- Cu2MnSnTe2Se2 (C2): r2SCAN+rVV10 mean phonon frequency 132 cm-1, Debye temperature of the mean phonon frequency 253 K, widest phonon gap 8 cm-1, zero point energy 24.5 meV/atom, isochoric specific heat at 298 K 0.268 J/(g K)